With r²SCAN+rVV10, we obtain for a sheet of Ta2Se5 in Pmmn (2 layers) a direction-averaged hole mass m_h (harmonic mean) of 0.513 m₀.

Calculations on Hf2SiGeO8 in Immm with DFT (PBEsol) yield a direction-averaged hole mass m_h (harmonic mean) of 1.613 m₀ and an E_mix (ref. HfSiO4 and HfGeO4, both Cmmm) of 0.127 meV/atom.

With DFT (PBE), we obtain for HfSn3Si2Ge2O16 in Pmm2 a direction-averaged hole mass m_h (harmonic mean) of 1.502 m₀ and an E_mix (ref. Sn2SiGeO8 and Hf2SiGeO8, both Immm) of 5.757 meV/atom.

Calculations on orthorhombic ordered In0.25Ga0.25Al0.5As0.5Sb0.5 in Fmm2 with DFT (PBE) (remark: doubtful: the gap is so narrow that the bands may be inverted) yield a direction-averaged hole mass m_h (harmonic mean) of 0.061 m₀.